Calculated properties

When EuAgGa₃ (I4mm) is calculated with PBEsol+SOC (remark: not the ground state), the calculated band gap is 0.00 eV.

When YGaN₂ (P3̄m1) is calculated with PBEsol, the calculated Eg (direct) is 0.599 eV.

When Y₂Fe₂CGe₂ (C2/m) is calculated with PBEsol, the density of states within about 0.2 eV of the Fermi energy is 0.525 states/eV per atom.

We ran LAK on IrCo₂CuAl₄ (R3̄m) (remark: doubtful: it includes the strain energy of another functional's geometry) and found that its ΔEf is -0.50 eV per atom.

We ran LDA on CrInTe4 (P2/m) (-4.5% uniaxial strain along [010]) and found that its density of states within about 0.4 eV of the Fermi energy is 0.541 states/eV per atom and its largest atomic spin magnetic moment is 2.402 μ_B.

We ran rev-vdW-DF2 on HfCl4 (P2/c) (+2% biaxial strain in the (001) plane, other dimensions held) and found that its nearest-neighbor distance averaged over all atoms is 2.383 Å, its shortest Cl–neighbor distance in the first coordination shell is 2.314 Å and its longest Cl bond length in the first coordination shell is 2.660 Å.

When ZrPt₆Cu (P4/mmm) (at 8 GPa) is calculated with HSE06, the calculated band gap is 0.00 eV.

When Cr2B3 (Cmcm) (+1.2% shear strain between [100] and [001]) is calculated with PBEsol, the density of states within about 0.2 eV of the Fermi energy is 0.632 states/eV per atom, the E(ε) − E(0) is 0.825 meV atom⁻¹ and the shear component of the stress tensor is 2.875 GPa.